Computed values

Formula  Symmetry  Method  Remark  Theoretical band gap Eg [eV]
orthorhombic Cd1 Mn1 Pd1 Ti1  #47  MS0  doubtful  0.00